DFT results

La3Y3Bi3TeSe2 (Cm) by rVV10 (remark: doubtful: it includes the strain energy of another functional's geometry) -> formation energy referenced to the R3m phases of LaYBiTe and LaYBiSe 7.125 meV per atom